Fe3IrPd2Rh2 (Fmmm) by DFT-PBEsol → density of states N(E) averaged over approximately EF ± 0.2 eV 0.853 states/eV per atom, degree of spin polarisation around EF 3.17 %, maximum spin magnetic moment on a single atom 2.975 Bohr magnetons
Al4GaLa2Si (Amm2) by LAK (remark: doubtful) → density of states N(E) averaged over approximately EF ± 0.2 eV 0.262 states/eV per atom
HfFe4Cu (F-43m) by optB88-vdW → density of states N(E) averaged over approximately EF ± 0.2 eV 1.116 states/eV per atom, degree of spin polarisation around EF -39.03 %, maximum spin magnetic moment on a single atom 1.825 Bohr magnetons
AuInSb4Sn4 (P2), P = 6 GPa by WC → density of states N(E) averaged over approximately EF ± 0.2 eV 0.475 states/eV per atom